DFT results

Ga dangling bond with two As and one O back-bond near the Al<sub>2</sub>O<sub>3</sub>/cation-terminated In<sub>0.5</sub>Ga<sub>0.5</sub>As(001) interface, 0.5 Å into the In0.5Ga0.5As from interface 1, the upper cation-terminated (001) face of In0.5Ga0.5As against Al2O3, total charge 0, reaction: among the atoms of Ga• + NH3, a step that breaks N-H and forms Ga-H and Al-O; LC-ωPBE (remark: one path at one site in one model; an end point may not be fully relaxed; the path dips below its end; the products have a lower arrangement; not checked against measurements); energy of the final state with respect to the neutral dangling bond plus free NH<sub>3</sub>: 0.92 eV